Q: What does mBEEF give for B2 PdIn?
A: The calculated energy gap is 0.00 eV.
Experimentally, it has a band gap of 0 eV (B2, a metal, no gap).

Task: estimate the PBEsol result for SnSi6C7 (R3m).
Answer: atomic volume 11.1 Å³/atom

Q: What does PBEsol+D3(BJ) give for Ba2InO3Br (P4/nmm) ((001)-plane biaxial strain: +1%)?
A: The atomic volume is 19.5 Å³/atom.

Q: What does r2SCAN give for In4AlP5 (Imm2)?
A: The hole effective mass (harmonic mean over directions) is 0.236 m_0 and the largest normal-mode wavenumber at the simulation cell's Brillouin-zone center is 417.0 cm^-1.